[MACE-MPA-0 (machine-learned potential)] monoclinic InTlK2Br4 [No. 10]: shear modulus (Hill average) = 6.32 GPa, Young's modulus (Hill average) = 16.78 GPa, Poisson's ratio (Hill average) = 0.328, longitudinal speed of sound in a polycrystal = 2.525 km/s, transverse speed of sound in a polycrystal = 1.277 km/s, elastic Debye temperature = 126.3 K
[DFT-r2SCAN] L12 PtFe3 [No. 221], -1.5% biaxial strain in the (111) plane: density of states within about 0.2 eV of the Fermi level = 0.839 states/eV per atom, mean Fermi velocity = 3.268 10⁵ m/s, spin polarisation near the Fermi level = -73.06 %, largest spin moment on one atom = 3.080 μB, energy relative to the unstrained cell = 0.099 meV/atom, mean in-plane stress, positive in tension = -1.742 GPa [measured: unstrained PtFe3 (ordered fcc, Pm-3m): ordered moment = 2.7 μB (for Fe)]
[MACE-MPA-0 (machine-learned potential)] orthorhombic Ga2Fe2Rh3Co [No. 69]: bulk modulus = 212 GPa
[DFT-PBEsol] cubic Ni4ReSc [No. 216]: volume = 12.3 Å³ per atom